Calculated properties

| Compound | Symmetry | System | Theory | Remark | Result |
|---|---|---|---|---|---|
| cyclo[C(O)CHCHCHCHCH] adsorbed on Rh(100) | - | - | RPBE//rev-vdW-DF2 | the same calculation in rev-vdW-DF2 missed its lab check | formation energy (against H2O(g), CH4(g) and H2(g)) 7.17 eV |
| gas-phase dissociative ionization e⁻ + TaCl3(OiPr)2 → TaCl3(OiPr)⁺ + OiPr + 2 e⁻ | - | - | r²SCAN-D4//ωB97X-D3(BJ) | not checked against measurements | thermochemical threshold energy at 0 K 10.40 eV |
| anatase TiO2 co-doped with 3 Sb and 1 Li on Ti sites per 16 formula units | - | most favorable arrangement found, C2 symmetry, no external stress, a ≤ b in the ideal anatase frame | PBEsol on r²SCAN+rVV10 geometries | not checked against measurements | mean Born effective charge of Li along a 1.37 e; mean Born effective charge of Li along b 1.37 e; mean Born effective charge of Li along c 1.16 e; mean Born effective charge of O along a -2.78 e; mean Born effective charge of O along b -2.78 e; mean Born effective charge of O along c -2.51 e |
| HfO2 | #29 | V_O–Y_Hf, charge 0, spin 1/2, on the O site with 3 Hf at a mean 2.10 Å, about C1 symmetry, nucleus: Hf with 6 O at 2.02 to 2.22 Å, 3.57 Å from the atom with the most spin | PBEsol on HSE06 geometries | hardly checked against measurements for such a metal; the electron may be partly the host's own; the orbital term is left out, and may be large; the isotropic part lacks core polarization | isotropic ¹⁷⁷Hf hyperfine coupling a 72.3 MHz; axial ¹⁷⁷Hf hyperfine coupling b (A∥ = a + 2b) 9.24 MHz |
| gaseous MgEtCl | - | name: chloro(ethyl)magnesium | binary-encounter-Bethe (BEB) theory on Hartree-Fock orbitals with an ωB97M-V threshold | this method missed its lab check | peak total electron-impact ionization cross section 11.8 Å² |
| SnF4(001) slab | - | ligand transfer F* + BCl3 → Cl* + BFCl2, which hands Cl to a top Sn atom (originally bonded to 6 F; already with 2 Cl in place of as many F), simulation cell with a 1.65 nm² cross-section parallel to the surface | HSE06-D3(BJ)//r²SCAN+rVV10 | r2SCAN+rVV10 missed its lab check on barriers | activation barrier (from the adsorbed state) 0.72 eV; transition-state energy (relative to the separated reactants) 0.40 eV; reverse barrier (from the adsorbed products) 0.02 eV |
| interstitial H near the GeO2/Ge(110) interface | - | 1.3 Å deep in the amorphous GeO2 measured from interface #2, number of O bonds 1 for charge +1 e and 1 for charge -1 e | HSE06 hybrid DFT | one site in one model; shallow levels aren't counted | stable charge across the gap of Ge 1 e |
| reaction Ir(C2H4)2(acac)* → Ir(C2H4)(acac)* + C2H4* on Ir(211) precovered with 7.7 NH per nm² | - | 1.82 nm² cell, acac: acetylacetonate | rev-vdW-DF2 | this method missed its lab check on clean surfaces' barriers; the barrier may be far too high, as the path may not begin at the reactant's lowest pose; it binds differently on the clean surface; the clean surface's value is doubtful | energy of the transition state less that on the clean surface, both relative to the gas 2.23 eV |
| α-Ge | - | V_Ge–S_Ge, at the measured lattice, charge -1, spin 1/2, about Cs symmetry, nucleus: Ge with 4 Ge at 2.45 to 2.49 Å, 4.33 Å from the atom with the most spin, mean of 2 alike | HSE06 hybrid DFT | probably depends on the cell's size; sensitive to the k-mesh; the isotropic part lacks core polarization | isotropic ⁷³Ge hyperfine coupling a -9.32 MHz; axial ⁷³Ge hyperfine coupling b (A∥ = a + 2b) -2.20 MHz |
| amorphous In-Ga-Zn oxide (In:Ga:Zn = 1:1:2) | - | Zn atom (bonded to 3 O; to 4 O without the defect; 2.27 Å from the defect) at an O vacancy (charge +2; the missing O was bonded to 1 Ga and 3 Zn; nearest metals Zn at 2.2 Å, Zn at 2.3 Å, Zn at 2.3 Å, Ga at 2.7 Å and Zn at 3.2 Å) | LAK on r²SCAN geometries | such values missed their lab check; a learned potential made the glass | quadrupole coupling C_Q of ⁶⁷Zn 50.1 MHz |
| Sc at the Σ19 (116)[1-10] symmetric tilt grain boundary in bcc Mo | - | one solute atom per 0.61 nm² | r2SCAN meta-GGA | only its sign was checked against measurements | Rice-Wang change in the work of separation per solute atom (negative if embrittling) (solute at its most stable site on either fracture surface) -0.49 eV; change in the work of separation per area (solute at its most stable site on either fracture surface) -0.13 J/m² |
| H_O in a-SnZnO (Sn:Zn = 2:1) | - | - | r2SCAN meta-GGA | a learned potential made the glass; not checked against measurements | standard deviation over sites of the lowest single-hop barrier (charge +1, H moves among the metals) 0.45 eV |